Calculated properties

According to HSE06 on r2SCAN geometries, interstitial H at the threading screw (c-type) dislocation in ZnO (P63mc) (Burgers vector [0001], line along [0001], lowest core structure found, one defect per 10.4 Å of line) (remark: the same calculation in r2SCAN missed its lab check in Si) has a segregation energy to the dislocation with E<sub>F</sub> at VBM + 0.39 eV, sign chosen so that positive means attraction of 1.63 eV and a segregation energy to the dislocation with E<sub>F</sub> at VBM + 2.42 eV, sign chosen so that positive means attraction of 1.63 eV.
At the level of a mean-field microkinetic model on rev-vdW-DF2 (worse than guessing on published processes), Pt grown on Pt(111) by thermal MeCpPtMe3/O<sub>3</sub> ALD (doses: 10 Pa for 2 s then 100 Pa for 10 s, with 5 s purges) (remark: this model missed its lab check; depends on steps whose barriers are unknown; the model has no sink for the precursor's carbon, so any that stays limits growth; saturation is unsure, as dense layers rebuild the surface; self-limited growth) shows a net GPC (Pt, 200 °C) of 1.8 atoms/nm², a net GPC (Pt, 300 °C) of 2.5 atoms/nm² and a net GPC (Pt, 400 °C) of 2.5 atoms/nm².
According to LAK on r2SCAN geometries, an O atom (bonded to 1 In and 3 Zn; 3.21 Å from the defect) at an O vacancy holding one H (charge +1; as H on metal; the missing O was bonded to 3 In and 1 Zn; nearest metals In at 2.1 Å, In at 2.2 Å, In at 2.6 Å, Zn at 3.3 Å and In at 3.4 Å) in amorphous In-Zn oxide (In:Zn = 5:1) (remark: such values missed their lab check; a learned potential made the glass) has a ¹⁷O NMR quadrupolar coupling parameter C_Q of 2.83 MHz.
According to r2SCAN meta-GGA, Al-site Zn at the [1-10] symmetric tilt Σ3 (112) grain boundary in CsCl-type IrAl (solute coverage of one atom per 0.88 nm²) (remark: not checked against measurements) has a minimum segregation energy over all sites, relative to a substitutional site in bulk IrAl (negative if bound) of -0.04 eV.
According to HSE06 on r2SCAN geometries, Ir on Si's site at the Frank partial of interstitial type in Si (Fd-3m) (Burgers vector 1/3⟨111⟩, line along ⟨110⟩, fault plane (111), core structure: 5/7 ring, with every atom fourfold, one defect per 15.4 Å of line) (remark: the same calculation in r2SCAN missed its lab check) has a segregation energy to the dislocation with E<sub>F</sub> at VBM + 0.19 eV, sign chosen so that positive means attraction of 1.01 eV and a segregation energy to the dislocation with E<sub>F</sub> at VBM + 0.8 eV, sign chosen so that positive means attraction of 1.47 eV.
According to HSE06 + transition-state theory with a kT/h prefactor, V_O near the m-HfO<sub>2</sub>(001)/a-SiO<sub>2</sub> interface (2.2 Å into the amorphous SiO2 from interface 1, total charge 0, reaction: among the atoms of Si-Si + HCl, a step that breaks Si-Si and Cl-H and forms Hf-Cl, Hf-O, Si-Cl, Si-O and Si-H) (remark: one path at one site in one model; a more direct path may be much lower; HSE06 and r2SCAN have different tops; r2SCAN's zero-point terms may not suit the hybrids; not checked against measurements) has a log10 k<sub>f</sub> (k<sub>f</sub> in s⁻¹, ZPE-corrected) at 125 °C of 1.3, a log10 k<sub>f</sub> (k<sub>f</sub> in s⁻¹, ZPE-corrected) at 400 °C of 6.3, a common logarithm of the zero-point-corrected back-reaction rate in s⁻¹ at 125 °C of -25.5 and a common logarithm of the zero-point-corrected back-reaction rate in s⁻¹ at 400 °C of -9.6.
According to PBEsol ΔSCF on r2SCAN+rVV10 geometries, a C atom (in C4O4W; bonded to O and W, and to 2 Co of the surface) of the adsorbed product of the step W(CO)5* → W(CO)4* + CO* (earlier: W(CO)6 dissociates at its bond to CO) on clean (0001) surface of cobalt (areal coverage of 1.19 per square nanometer) (remark: its lab check passed, but had no case like this; the product may have lower forms) has an E<sub>B</sub>(C 1s) (E<sub>F</sub> = 0, calibrated to one experimental line) of 285.26 eV.
At the r2SCAN ΔSCF on r2SCAN+rVV10 geometries level, a surface Mg atom (bonded to 5 O, and to F of the adsorbate; 0.3 Å above the adsorbate-free surface's top heavy atom) beside reacted XeF2 (split into Xe (with no bond to the surface) and 2 × F (on Mg)) on pristine MgO (100) facet (areal coverage of 0.71 per square nanometer) (remark: its lab check passed, but had no case like this; its calibration, in a metal, may not carry over; other products may be lower) shows a Mg 2p3/2 BE (vs. E<sub>vac</sub> of the adsorbate-free surface, one-point calibration to experiment) of 53.89 eV.